Computed values

CrCs<sub>2</sub>Cl<sub>4</sub>F<sub>2</sub> (space group C2/m) | r²SCAN+U+rVV10 | μ_Cr: 1.68 μB
LiMnIn2Cl5 (space group Cmc21) | r²SCAN+U+rVV10 | mean Bader charge on lithium atoms: 0.90 e | mean Bader charge on manganese atoms: 1.45 e | mean Bader charge on indium atoms: 0.80 e | mean Bader charge on chlorine atoms: -0.79 e
Sn<sub>6</sub>CuSc<sub>2</sub> (space group Cmmm) | r²SCAN | ratio of absorption cross-section to particle volume for a small sphere suspended in water at wavelengths of 400 to 700 nm: 11 μm²/μm³ | ratio of absorption cross-section to particle volume for a small sphere suspended in water at wavelengths of 700 to 1350 nm: 3.3 μm²/μm³
KTl2ScCl6 (space group R-3) | r²SCAN+rVV10 shifted to the HSE06 gap | refractive index extrapolated to infinite wavelength: 1.85 | clamped-ion dielectric permittivity ε(∞): 3.42 | RI at 589 nm: 1.89 | birefringence in the long-wavelength limit: 0.005 | optical birefringence at 589 nm: 0.005 | Abbe number V<sub>d</sub>: 26